Calculated properties

Formula & Symmetry & Functional & DOS within ~0.4 eV of E$_{F}$ [states/eV per atom] \\
\hline
hexagonal Al1 As2 Hf6 & P$\bar{6}$2m & HSE & 0.255 \\